First-principles data

Within r2SCAN, SrSc3Os2Ge in P4/nmm is found to have an E_f of -0.6 eV/atom.
Within r2SCAN, PtAu2 in P-3m1 (face: (0 0 1)) is found to have a ⟨γ⟩_Wulff of 1.11 J/m2, a flatness of the minimum-surface-energy crystal shape of 1.11, an elongation of the equilibrium crystal shape of 1, a sphericity of the equilibrium crystal shape of 0.92, an E_form (5 nm NP) of 0.164 eV/atom and an A({0001})/A_total from the Wulff construction of 23 %.